When 2H-NbS$_2$ is calculated with HSE06, the density of states within about 0.4 eV of the Fermi level is 0.609 states/eV per atom.